| formula | space group | system | theory | result |
|---|---|---|---|---|
| Ho3Ag4Sn4 | Immm | (121) face, terminated by Ag over Sn | r²SCAN | work function 4.21 eV |
| HoPd2Ge2 | I4/mmm | (001) face, terminated by Ge over 2 Pd | r²SCAN | work function 4.46 eV |
| La2NiRh2 | Cmce | (001) face, terminated by a half-occupied layer of Ni over La | r²SCAN | work function 2.41 eV |
| CeOs4B4 | P42/n | (100) face, terminated by B over B and Os | r²SCAN | tensile surface stress averaged over directions 0.5 N/m |